DFT results

Compound & Symmetry & System & Theory & Surface energy γ [J/m2] \\
\hline
hcp Rh & P63/mmc & (0001) surface, 6.5 Å film & DFT (LDA) & 2.75 \\